Calculated properties

RPBE//rev-vdW-DF2 run on growth of solid Ti5Si3 from vapor-phase reactants (5 TiF4 + 13 SiH3CH3 → Ti5Si3 + 10 SiH2F2↑ + 3 H2↑ + 13 CH4↑) (remark: this method missed its lab check, putting depositions too far uphill) finished: electronic contribution to the reaction energy = -3.99 eV, ΔG_rxn (200 °C, each gas at 1 bar) = -6.85 eV, ΔG_rxn (300 °C, each gas at 1 bar) = -7.58 eV, ΔG_rxn (400 °C, each gas at 1 bar) = -8.31 eV
HSE06 ΔSCF on r²SCAN+rVV10 geometries run on bare InP(110) surface, C atom (bonded to 3 H and N; one of 4 alike) of intact adsorbed SiMe2(NMe2)2, coverage 0.68 × 10¹⁴ cm⁻² (remark: not checked against measurements) finished: C 1s BE shift referenced to C attached to 3 H and one N in BDMADMS vapor = -0.17 eV
PBE0-D3(BJ)/SMD//B3LYP-D4 run on the aqueous cleavage of the Si-N bond of Si(NH2)3-NH2 (a cluster model of silicon nitride) by HF2⁻ with NH4⁺, 3 further explicit waters, etchant at 1 mol/L, its parts already together, associative path (remark: this method missed its lab check) finished: relative free energy of the second transition structure (H transfer) at 25 °C, with the sum of the isolated reactants set to zero = -30.0 kJ mol⁻¹, ΔG(separated reactants → adduct IM3) at 25 °C = -38.0 kJ mol⁻¹
r²SCAN + defect scattering theory run on Pt2Si (I4/mmm), rearranged defect that began as N on Pt's site (remark: not checked against measurements; a host atom left its site as it relaxed) finished: average residual resistivity per at.% over crystal directions, dilute limit = 19.6 μΩ cm per at.%, Δρ_0,a/c in the dilute limit = 24.9 μΩ cm per at.%, Δρ_0,c per at.% in the dilute limit = 9.08 μΩ cm per at.%
r2SCAN run on amorphous multicomponent oxide with In, Ga and Zn cations in a mole ratio of 3:1:1, Zn atom (bonded to 4 O; 2.29 Å from the defect) at an O vacancy holding one H (charge +1; as H on metal; the missing O was bonded to 2 In and 2 Zn; nearest metals Zn at 1.5 Å, In at 2.2 Å, In at 2.3 Å, Zn at 2.3 Å and Zn at 3.4 Å) (remark: such values missed their lab check; a learned potential made the glass) finished: nuclear quadrupole coupling constant C_Q of ⁶⁷Zn = 23.8 MHz, EFG asymmetry parameter η = 0.68
PBEsol on r²SCAN geometries run on Pd2Si (P-62m), Mg impurity, chemical-potential range limited by precipitation of the pure elements or by vacancies forming spontaneously, without other compounds as competing phases (remark: the same calculation in r2SCAN missed its lab check; this route is in doubt) finished: activation energy for Pd-vacancy-mediated diffusion at equilibrium under Pd-rich conditions, referenced to the most stable site = 4.97 eV, equilibrium activation energy for diffusion by the Pd vacancy mechanism, relative to its most stable site (Si-rich limit) = 2.02 eV
HISS run on interstitial O near the interface of amorphous Al2O3 on amorphous InGaZnO4, 6.0 Å into the amorphous InGaZnO4 from interface 2, bonded to 2 O at charge +2, bonded to 1 Ga + 3 In + 1 Zn at charge -2, Fermi level at the VBM of amorphous InGaZnO4, against O2 molecules (remark: one site in one model; the defect moves or rebonds away from this site; not checked against measurements) finished: ΔH_f (q = 0) = 1.00 eV
rev-vdW-DF2 run on Al(C2H5)3Cl* → Al(C2H5)2Cl* + C2H5* on Al-terminated NiAl(100) (remark: this method puts whole depositions too far uphill) finished: ΔE_r (each adsorbed species calculated separately) = -0.91 eV
RPBE on r²SCAN geometries run on added Zn atom in a-Cu50Ta50, relaxation started from the biggest holes in the network, averaged over sites (remark: the same calculation in r2SCAN missed its lab check; a learned potential made the glass; single hops understate the barrier to diffusion) finished: lowest single-hop migration barrier = 0.77 eV
ωB97M-V/SMD//B3LYP-D4 run on the intermediate in the aqueous cleavage of the Y-O bond of Y(OH)F(H2O)-OY(OH)2(H2O) (a cluster model of Y2O3) by H2O2 (keeping its O-O bond), 3 further explicit waters, etchant at 1 mol/L, a path on which the metal first binds the new group; at this point: with the bond whole and a new group other than water on the metal finished: Y(central)–O(leaving) Wiberg index = 0.48
r²SCAN+rVV10 run on a free-standing (011) film of 8 cation layers cut from polar orthorhombic (Pca21) HfO2, polar axis c, with 3 × (O replaced by 2 F) on each face per 37 Å² cell (remark: not checked against measurements; includes the effect of the field from its faces' net charge) finished: half the slab's total excess 2D stress perpendicular to the 5.22 Å lattice vector (tensile positive) = -1.54 N/m, per-face excess shear stress magnitude along the 5.22 Å cell vector = 0.08 N/m
CCSD(T)//ωB97X-D3(BJ) run on the gas-phase dissociative electron attachment e⁻ + P(CF3)2 → P(CF3)⁻ + CF3 (remark: not checked against measurements) finished: thermodynamic energy threshold E_thr at 0 K = 0.93 eV